an O vacancy near the interface of amorphous Al2O3 on SnO(001), 0.8 Å into the amorphous Al2O3 from interface 2, at a site bonded to 2 Al by HSE06+D3(BJ) (remark: one site in one model; one charge is only metastable; this method missed its lab check) -> vertical charge transition level above the SnO VBM (charge +1 → 0) 0.65 eV, lattice relaxation energy following the vertical +1 → 0 transition 1.03 eV, ΔQ (+1/0) 7.3 amu^½ Å